LDA run on SiSn [P-6m2] finished: theoretical band gap = 0.3 eV
HSE run on Na3Sb [P63/mmc], on the lattice of Na3As finished: theoretical band gap = 1.6 eV [experimental value: Na3Sb (hexagonal, Na3As type, P63/mmc): band gap 1.1 eV (n-type)]
PBE+D3(BJ) run on K4Sb3 [Cmcm] finished: theoretical band gap = 0.0 eV
GGA-PBE run on cubic TiNiF6 [Fm-3m] (remark: doubtful) finished: theoretical band gap = 1.4 eV
HSE06@PBE run on rhombohedral Zr3Ge3N8 [R3] finished: theoretical band gap = 3.4 eV
HSE06@PBE run on ZrSSe, free-standing 2D crystal, fixed SnSSe cell finished: theoretical band gap = 1.8 eV
GGA-PBE run on Fe2P-type barium chloride finished: theoretical band gap = 4.6 eV
LDA run on Ag2TaNbO6 [R-3] finished: theoretical band gap = 1.4 eV